| Formula | Symmetry | System | Functional | Result | expt. |
|---|---|---|---|---|---|
| SbSeCl | R3m | - | rev-vdW-DF2 | min. optical phonon freq. at Γ (imag. as negative) 98.91 cm-1; isotropic average of the lattice thermal conductivity tensor at 300 K 1.891 W/(m K); κ_L perpendicular to c at 300 K 2.486 W/(m K); κ_L along the c axis at 300 K 0.702 W/(m K); directionally averaged lattice thermal conductivity at 300 K without isotope scattering 1.900 W/(m K) | - |
| SnNi2Ag | P4/mmm | - | PET-OMat-S (machine-learned potential) | min. optical phonon freq. at Γ (imag. as negative) 80.87 cm-1 | - |
| SrSnTeO6 | P312 | - | PBEsol | min. optical phonon freq. at Γ (imag. as negative) 124.3 cm-1; average high-frequency dielectric constant 3.522; isotropic average of the lattice thermal conductivity tensor at 300 K 6.793 W/(m K); κ_L perpendicular to c at 300 K 8.387 W/(m K); κ_L along the c axis at 300 K 3.606 W/(m K); directionally averaged lattice thermal conductivity at 300 K without isotope scattering 6.882 W/(m K) | - |
| ordered Ga0.6Al0.4As0.6P0.4 | Cm | shear strain of +0.75% between the [001] and [010] directions | MACE-MPA-0 (machine-learned potential) | min. optical phonon freq. at Γ (imag. as negative) 71.07 cm-1 | - |
| GaAlPt5 | P4/mmm | - | PBEsol | min. optical phonon freq. at Γ (imag. as negative) 63.83 cm-1 | - |
| zinc-blende BP | F-43m | +2% uniaxial strain along [110] | BLYP | min. optical phonon freq. at Γ (imag. as negative) 746.1 cm-1; average high-frequency dielectric constant 8.846; n_∞ (orientational average) 2.974 | unstrained BP (F-43m): electronic permittivity = 7.8 (300 K), refractive index = 3.26 (at 514.5 nm, 298 K, Brewster angle) |
| In2Ga2YLa | P-3m1 | - | PBEsol | min. optical phonon freq. at Γ (imag. as negative) 48.97 cm-1 | - |
| AuZr2As4 | P-4m2 | in the Zr2CuAs4 lattice | r2SCAN | min. optical phonon freq. at Γ (imag. as negative) 60.24 cm-1 | - |
| Al2B3N5 | R3m | ε_biax = -2.25% in the (0001) plane | r2SCAN | min. optical phonon freq. at Γ (imag. as negative) 141.8 cm-1; isotropic average of the lattice thermal conductivity tensor at 300 K 125.2 W/(m K); κ_L perpendicular to c at 300 K 159.5 W/(m K); directionally averaged lattice thermal conductivity at 300 K without isotope scattering 133.1 W/(m K) | - |
| Rb2Cs2OIBr | I4mm | - | PBEsol | min. optical phonon freq. at Γ (imag. as negative) 29.37 cm-1 | - |
| Rb4OBrI | I4mm | - | r2SCAN | min. optical phonon freq. at Γ (imag. as negative) 28.93 cm-1 | - |
| GaAl6Sb3As4 | C2/m | - | PET-OMat-S (machine-learned potential) | min. optical phonon freq. at Γ (imag. as negative) 33.64 cm-1 | - |